Formula  Space group  System  Theory  Remark  Result
MnPtRh2  P4/mmm  at 2.5 GPa  PBEsol  -  near-Fermi-level density of states (DOS, window half-width ≈ 0.2 eV) 1.189 states/eV per atom; average vF 3.357 10⁵ m/s; spin polarisation of the electronic states near the Fermi level 58.63 %; largest local spin magnetic moment μ_spin 3.069 μB
InGa6As5Bi2  Imm2  +2.25% biaxial strain in the (001) plane, other dimensions held  r2SCAN  -  mean nearest-neighbor separation 2.579 Å; minimum first-shell distance around As 2.528 Å; distance from As to its farthest first-shell neighbor 2.661 Å
Sn3HfS3Se5  P3m1  +2% biaxial strain in the (0001) plane, other dimensions held  r2SCAN+rVV10  -  lowest photon energy hν with α ≥ 10 μm⁻¹ 2.048 eV; optical reflectivity at a wavelength of 589 nm 32.34 %; refractive index at a wavelength of 589 nm 3.550; absorption index k at 589 nm 0.533; refractive index at a wavelength of 193 nm 2.046; absorption index k at 193 nm 2.420
Co3Al2Si  P-3m1  -  LDA  -  near-Fermi-level density of states (DOS, window half-width ≈ 0.2 eV) 0.700 states/eV per atom; spin polarisation of the electronic states near the Fermi level 17.13 %; largest local spin magnetic moment μ_spin 0.265 μB
Ti7Pb4  R-3m  -  MACE-MPA-0 (machine-learned potential)  -  Hill-averaged shear modulus GH 22.66 GPa; Young's modulus (Voigt–Reuss–Hill average) 62.50 GPa; C11 120.8 GPa; C12 68.00 GPa; C13 51.24 GPa; C33 203.8 GPa
Ag2Sb2MnS6  C2/m  -  HSE06  -  heat of formation -0.3 eV/atom
CTe2  P42/mnm  at 0.5 GPa  r2SCAN+D3(BJ)  -  calculated band-gap energy 0.7 eV
Cu3InSn3Bi  Pmm2  at 1.5 GPa  r2SCAN  -  calculated band-gap energy 0.0 eV
lead nickelate (PbNiO3)  Pm-3m  -  HSE06  -  calculated band-gap energy 0.0 eV
Hf5C4Se  R-3m  -  HISS  -  calculated band-gap energy 0.0 eV
PbSn2Se3  Immm  +2.25% biaxial strain in the (001) plane  r2SCAN+rVV10  -  calculated band-gap energy 0.0 eV
Ru2Co5Ni  I4/mmm  -  LDA  -  atomic volume 11 Å³/atom
In2Al3As4Sb  Imm2  -  PET-OMat-S (machine-learned potential)  -  heat of formation -0.3 eV/atom
MnAu5  Pmmn  +2.4% biaxial strain in the (100) plane, other dimensions held  PBEsol  doubtful  strain energy 17.61 meV/atom
Fe2P-type palladium silicide  -  -  MS-B86bl  -  near-Fermi-level density of states (DOS, window half-width ≈ 0.2 eV) 0.193 states/eV per atom
FeCo4Pt  P6/mmm  -  rVV10  -  net spin moment 1.6 μB per atom
C6H5NSe3  P21/m  at 1 GPa  HSE06+D3(BJ)  -  calculated lowest direct bandgap 1.303 eV; harmonic average of the effective mass of holes over crystal directions 1.848 m_0
LaNi2Ge  Cmcm  +1.6% biaxial strain in the (001) plane  PBEsol  -  atomic volume 18 Å³/atom
Li7Nb12S24  P-1  -  MACE-MPA-0 (machine-learned potential)  without LO-TO splitting  highest optical phonon frequency at Γ 377 cm^-1
CdSnBe2Te4  C2  -  PBEsol  -  min. optical phonon freq. at Γ (imag. as negative) 30.05 cm^-1; lowest photon energy hν with α ≥ 10 μm⁻¹ 1.508 eV; optical reflectivity at a wavelength of 589 nm 38.89 %; refractive index at a wavelength of 589 nm 3.768; absorption index k at 589 nm 1.389; refractive index at a wavelength of 193 nm 1.199
pyrite-type platinum pernitride  -  +1.6% biaxial strain in the (001) plane  PBEsol  -  harmonic average of the effective mass of holes over crystal directions 0.234 m_0; strain energy 11.37 meV/atom; mean biaxial stress (tension positive) 12.51 GPa
C14H4Se12  P21  -  PET-OMat-S+D3(BJ) (machine-learned potential)  -  min. optical phonon freq. at Γ (imag. as negative) 17.99 cm^-1
NbCo4Mo  C2/m  -  r2SCAN  -  crystallographic density Dx 9.215 g/cm3; mean nearest-neighbor separation 2.542 Å; a-axis length 8.319 Å; lattice parameter b 3.693 Å; length of lattice vector c 5.243 Å; lattice parameter β (conventional cell) 108.2 °
Y2Ni2CGe2  C2/m  -  r2SCAN  -  heat of formation -0.7 eV/atom